Simulation summary

Compound & Case & Theory & Remark & W–H bond length [Å] & Minimum W–W bond length [Å] & W-W bond length (max) [Å] \\
\hline
clean (110) surface of tungsten & surface W atom (bonded to H and 10 W; level with the adsorbate-free surface's top heavy atom; one of 2 alike) beside the adsorbed product of the step BH3 → BH2* + H*, adsorption density 0.88 nm⁻² & r2SCAN+rVV10 & the product may have lower forms & 1.91 & 2.68 & 3.17 \\